When MeCN adsorbed on α-cristobalite SiO2(101) with 4.9 single silanols per nm² (adsorbed without dissociation, 0.61/nm²) is calculated with ωB97M-V//r2SCAN+rVV10 (remark: the same calculation in r2SCAN+rVV10 missed its lab check), the adsorption energy E_ads (negative = exothermic) is -0.68 eV.